With HSE06 hybrid DFT, we obtain for ZnSn3O7 (space group P-1) a theoretical lowest direct bandgap of 2.98 eV, a theoretical band gap in the presence of spin-orbit coupling of 2.94 eV, a crystal density of 6.78 g/cc and an energy relative to competing phases of 50 meV atom⁻¹.